PBEsol+DMFT gives CuTi<sub>6</sub>Te<sub>2</sub> (space group #189) a maximum PM-phase persistent d-shell moment of 0.184 μB, a max. d-shell μ<sub>inst</sub> of 1.686 μB and a quasiparticle mass enhancement 1/Z of 1.244.
PBEsol+DMFT predicts that AlCo<sub>2</sub>Mn (space group #225) has a maximum PM-phase persistent d-shell moment of 3.190 μB and a max. d-shell μ<sub>inst</sub> of 3.422 μB.
PBEsol+DMFT gives a copper-for-indium substitution in wolframite-type VInO<sub>4</sub> (space group #13) (substitution level 1/4) a maximum PM-phase persistent d-shell moment of 0.895 μB and a max. d-shell μ<sub>inst</sub> of 1.109 μB.
PBEsol+DMFT predicts that Pt<sub>2</sub>VSe<sub>4</sub>Te<sub>2</sub> (space group #12) has a maximum PM-phase persistent d-shell moment of 1.995 μB and a max. d-shell μ<sub>inst</sub> of 2.464 μB.
PBEsol+DMFT gives a neutral manganese vacancy in SnMnTl<sub>2</sub>Te<sub>4</sub> (space group #121) (32 atoms per supercell) (remark: not the ground state) a maximum PM-phase persistent d-shell moment of 4.745 μB and a max. d-shell μ<sub>inst</sub> of 4.774 μB.
PBEsol+DMFT predicts that a neutral O vacancy (next to 2 Fe and 1 Hf) in PbFe2HfO6 (space group Amm2) (30-atom cell) (remark: not the ground state) has a maximum PM-phase persistent d-shell moment of 4.697 μB and a max. d-shell μ<sub>inst</sub> of 4.726 μB.
PBEsol+DMFT predicts that a cobalt-for-copper substitution in stannite-type SnCdCu<sub>2</sub>Te<sub>4</sub> (substitution level 1/8) has a maximum PM-phase persistent d-shell moment of 1.916 μB and a max. d-shell μ<sub>inst</sub> of 1.989 μB.
PBEsol+DMFT predicts that Rh<sub>4</sub>Fe<sub>16</sub>MoCr<sub>3</sub> (space group #215) has a maximum PM-phase persistent d-shell moment of 3.694 μB and a max. d-shell μ<sub>inst</sub> of 3.925 μB.